DFT results

formula, symmetry, functional, result
La4CuTe3, Cmmm, r2SCAN+rVV10, "electrons per atom (filled shells, La 5d) 2.2; band centre from the Fermi level (filled shells, La 5d) -2.32 eV; electrons per atom (filled shells, La 4f) 0.2; band centre from the Fermi level (filled shells, La 4f) -2.15 eV; electrons per atom (filled shells, Cu 3d) 9.7; band centre from the Fermi level (filled shells, Cu 3d) -3.01 eV"
NaScNb(PO4)3, "R3c, no. 161", r2SCAN meta-GGA, "electrons per atom (filled shells, Sc 3d) 1.2; band centre from the valence band top (filled shells, Sc 3d) -3.51 eV; electrons per atom (filled shells, Nb 4d) 2.5; band centre from the valence band top (filled shells, Nb 4d) -4.83 eV; electrons per atom (filled shells, P 3p) 1.0; band centre from the valence band top (filled shells, P 3p) -5.14 eV"
Cs2TlNpCl6, "Pmmn, no. 59", r2SCAN+U, "electrons per atom (filled shells, Cs 5p) 6.0; band centre from the valence band top (filled shells, Cs 5p) -8.48 eV; electrons per atom (filled shells, Tl 6s) 1.9; band centre from the valence band top (filled shells, Tl 6s) -4.36 eV; electrons per atom (filled shells, Tl 6p) 0.7; electrons per atom (filled shells, Np 6d) 1.7"
CsRb6Au2O, P1, r2SCAN meta-GGA, "electrons per atom (filled shells, Cs 5p) 6.0; band centre from the Fermi level (filled shells, Cs 5p) -10.86 eV; electrons per atom (filled shells, Rb 4p) 6.0; band centre from the Fermi level (filled shells, Rb 4p) -12.89 eV; electrons per atom (filled shells, Au 5d) 9.9; band centre from the Fermi level (filled shells, Au 5d) -3.96 eV"